wurtzite GaN, Ga–P defect pair (Ga$_{\mathrm{i}}$–P$_{\mathrm{N}}$), spin magnetic moments of 0 and 1 μB in charge states +3 and +2, respectively, metastable in charge state +2
functional: DD-r²SCAN
remark: one charge is never the lowest (negative U)
(+3/+2) level relative to the valence band maximum: 2.42 eV
(+3/+2) level's depth below the conduction band minimum: 1.27 eV

shorted metal-ferroelectric-metal structure of Pca2_1 Hf$_{0.5}$Zr$_{0.5}$O$_2$(001) with W(110) as top and bottom electrodes, 8 cation planes thick, ordered alloy, bcc W strained to fit the film, abrupt single-domain model, polarization counted from cubic fluorite, with Ta in place of the metal of the electrode's first plane at its top interface, polarized toward the top interface, at the interface that the polarization points away from
functional: r²SCAN+rVV10
remark: not checked against measurements
Hf(film)–W(electrode) contacts per unit interface area: 15.1 per nm²
shortest Hf(film)–W(electrode) distance: 2.94 Å
average Hf(film)–W(electrode) contact distance: 3.51 Å

reaction MoCp(CO)2(NO)* → MoCp(CO)2* + NO* on Mo(321) precovered with 10.8 O per nm², A = 1.67 nm²
functional: rev-vdW-DF2
remark: this method missed its lab check on clean surfaces' barriers; the clean surface's value is doubtful
coverage-induced shift of the transition-state energy from its clean-surface value, both relative to the gas phase: 3.32 eV

wurtzite Al0.75Sc0.25N with Ca on 8.33% of the cation sites and Hf on 8.33% of the cation sites, stress-free, one quasi-random Al28Sc12Hf4Ca4N48 cell, lowest unconstrained path found for polarization reversal in 48 formula units
functional: DFT-PBEsol
remark: not checked against measurements
barrier height for polarization switching: 43.5 meV per formula unit

diamond cubic Si in Fd$\bar{3}$m, Ga–Au defect pair (Ga$_{\mathrm{Si}}$–Au$_{\mathrm{Si}}$), charge 0, spin 1, about C3v symmetry, nucleus: Au with 3 Si at 2.42 Å and 1 Ga at 2.66 Å, part of the defect and with the most spin
functional: DFT-HSE06
remark: transition-metal guests' couplings missed their lab check; the ground state is unsure; the orbital term is left out, and may be large
smallest-magnitude principal value of the ¹⁹⁷Au hyperfine tensor: -39.4 MHz
intermediate-magnitude principal value of the ¹⁹⁷Au hyperfine tensor: -39.4 MHz
largest-magnitude principal value of the ¹⁹⁷Au hyperfine tensor: -71.0 MHz
core contribution to the ¹⁹⁷Au Fermi-contact term (A$_{1c}$): -3.75 MHz

Si$_{36}$O$_{75}$H$_6$ model of amorphous SiO$_2$ with a 1:6 OH-to-Si ratio, reaction Si-O + H2S → Si-SH + H-O of one molecule with one Si-O bond, transition-state structure at one low-product-energy Si–O bond of 1.61 Å, attacked Si with 4 O neighbours, leaving O with 2 Si neighbours, bond angle 141° to it at the leaving O
functional: r²SCAN+rVV10
remark: the glass is a bond-switching model
imaginary normal-mode frequency with the remainder of the glass matrix immobilized: 859 1/cm
interatomic distance from the attacked Si center to the leaving-group O: 1.91 Å
r(Si_attacked–S_molecule): 2.35 Å
separation of the migrating hydrogen from the molecule-derived sulfur: 1.53 Å
distance d(O–H) between the leaving and transferred atoms: 1.31 Å

α-cristobalite SiO$_2$(101) slab with 4.9 single Si–OH groups per square nanometer of surface, reaction In-O-H* + InMe3 → In-O-InMe2* + CH4 (next cycle's ligand exchange; following O-H* + InMe3 → O-InMe2* + CH4 and then O-InMe2* + H2O → O-InMe(OH)* + CH4 and then O-InMe(OH)* + H2O → O-In(OH)2* + CH4; the grafted In is bonded to one O and one OH of the surface), simulation cell of area 1.63 nm²
functional: r²SCAN+rVV10
remark: the reference surface relaxed to a lower form; the starting fragment isn't quite the equation's
saddle-point distance R(H···C) of the bond formed in the reaction: 1.59 Å
saddle-point distance R(In···O) of the bond formed in the reaction: 3.22 Å
saddle-point distance R(O···H) of the bond broken in the reaction: 1.12 Å
saddle-point distance R(In···C) of the bond broken in the reaction: 2.34 Å
lower bound on the magnitude of the TS imaginary frequency: 315 1/cm

HfSiO$_4$ in I4$_1$/amd, P–N defect pair (P$_{\mathrm{Si}}$–N$_{\mathrm{O}}$), charge +1, spin 1/2, about Cs symmetry, nucleus: Hf with 7 O at 2.07 to 2.29 Å and 1 N at 2.24 Å, 2.24 Å from the atom with the most spin
functional: r²SCAN on HSE06 geometries
remark: the isotropic part lacks core polarization
Hf-177 isotropic HFCC: -20.6 MHz
¹⁷⁷Hf dipolar HFC A$_{dip}$ (A∥ = A$_{iso}$ + 2A_dip): -1.23 MHz

a-InZnO (In:Zn = 2:1), O atom (bonded to 3 In and 1 Zn; 3.16 Å from the defect) at an O vacancy (charge +2; the missing O was bonded to 3 In and 1 Zn; nearest metals In at 2.3 Å, In at 2.5 Å, In at 2.6 Å, In at 2.8 Å and Zn at 2.9 Å)
functional: LAK on r²SCAN geometries
remark: such values missed their lab check; a learned potential made the glass; includes a lasting rearrangement of the glass
NQCC C_Q for ¹⁷O: 1.83 MHz

CH$_3$CCH$_2$* → CH$_3$CCH* + H* on the Al-terminated NiAl(100) surface
functional: r²SCAN+rVV10//rev-vdW-DF2
remark: not checked against measurements
Δ$_r$E for separately adsorbed species: -0.25 eV

4H-SiC in P63mc, Cl on C's site next to N on C's site, in its lowest form at each charge
functional: DFT-HSE06
remark: not checked against measurements
algebraically smallest eigenvalue of P$_{ij}$, the elastic dipole tensor, in the +1 charge state with E$_F$ at the valence-band edge (positive if the crystal expands): 6.4 eV
intermediate principal value of the force dipole tensor (elastic dipole, positive for dilation of the crystal) in the +1 charge state, E$_F$ at the valence band top: 14.4 eV
elastic dipole tensor, max. principal value (q = +1, E$_F$ at VBM, > 0 for expansion): 33.0 eV

cubic GaAs, Be–As defect pair (Be$_{\mathrm{Ga}}$–As$_{\mathrm{Ga}}$), charge 0, spin 1/2, about Cs symmetry, nucleus: As with 4 As at 2.52 to 2.58 Å, part of the defect, 2.58 Å from the atom with the most spin
functional: DFT-HSE06
remark: the isotropic part lacks core polarization; in a test radical the isotropic part was over 25% off the all-electron value
⁷⁵As principal hyperfine coupling constant of smallest magnitude: 2813 MHz
⁷⁵As hyperfine principal component A$_2$ (ordered by magnitude): 2821 MHz
arsenic-75 hyperfine tensor eigenvalue with the largest absolute value: 2828 MHz